First-principles data

Calculations on ZrNiCuZn (space group F-43m) with r²SCAN yield a mean atomic volume of 14.3 Å^3/atom.